DFT results

According to DD-PBE0 on HSE06 geometries, a nitrogen vacancy adjacent to a substitutional boron impurity at the aluminum site (V_N–B_Al) in w-aluminum nitride (charge 0, spin 1/2, about Cs symmetry, nucleus: Al with 3 N at 1.89 to 1.90 Å, 3.36 Å from the atom with the most spin) (remark: the isotropic part lacks core polarization) has an a_iso(²⁷Al) of 35.5 MHz and a b(²⁷Al) = (A∥ − A_iso)/2 of 4.59 MHz.
At the DFT-HSE06 level, an interstitial platinum atom (Pt_i) in sapphire (alumina) (charge +1, spin 1/2, about C1 symmetry, nucleus: Al with 6 O at 1.84 to 2.01 Å, 4.0 Å from the atom with the most spin) (remark: the isotropic part lacks core polarization) shows an a_iso(²⁷Al) of 12.5 MHz and a b(²⁷Al) = (A∥ − A_iso)/2 of 1.39 MHz.